Calculated properties

BEEF-vdW gives Cu3Zn3Au2 in Pmmn (2/2 superlattice) a volume of 14.9 Å^3/atom.
r²SCAN predicts that Ag4Si2TeSSe4 in Cm (1/1 superlattice) has a median energy of optical transitions of 4.712 eV.
HSE gives rock-salt InP in Fm-3m a theoretical band gap of 0.00 eV. As measured, InP (cubic (-43m), F-43m) has a band gap of 1.35 eV.
TPSS gives CdScCsS3 in Cmcm (remark: doubtful) an orientationally averaged effective hole mass (harmonic average) of 0.626 m_0.
PET-OMat-S (machine-learned potential) gives NiCoMn2 in Cmmm a volume of 10.6 Å^3/atom.
GGA-PBEsol gives Rb2AlGaS4 in Pm (2 + 2 superlattice) a volume of 31.1 Å^3/atom.
BEEF-vdW predicts that CdZnC2N4 in R-3m (1/1 superlattice) has a volume of 12.6 Å^3/atom.
GGA-PBEsol predicts that RuFeV2 in Pmma (2/2 superlattice) has a DOS near EF (about ±0.4 eV) of 1.237 states/eV per atom, a spin polarization P close to the Fermi level of 30.52 % and a maximum local spin moment of 1.224 μB.
GGA-PBEsol gives Bi2CuPtBa2 in P-6m2 a volume of 30.2 Å^3/atom.
r²SCAN predicts that In4P2AsSb in I-4 has a volume of 28.6 Å^3/atom.
r2SCAN+D3(BJ) predicts that a sheet of GaInSSe2 (two monolayers in the same orientation, selenium above selenium) (remark: doubtful: the k-mesh, or the interpolation on it, may be too coarse) has a workfunction of 3.98 eV.
MACE-MPA-0 (machine-learned potential) predicts that Ti4PdCu in Cmmm has a volume of 15.7 Å^3/atom.
r²SCAN predicts that CuRuAl2 in P4/mmm (1 + 1 superlattice) has a formation energy from the elements of -0.57 eV/atom.
HSE predicts that barium digermanide (BaGe2) in P-3m1 (remark: doubtful: it includes the strain energy of another functional's geometry) has a formation energy from the elements of -0.55 eV/atom.
HSE gives BiGaInAs in Pmm2 (3/3 superlattice) (remark: doubtful: it includes the strain energy of another functional's geometry) a formation energy from the elements of -0.17 eV/atom.
GGA-PBEsol gives FeZr3Hf3Se2 in P31m (2/2 superlattice) a DOS near EF (about ±0.4 eV) of 0.715 states/eV per atom.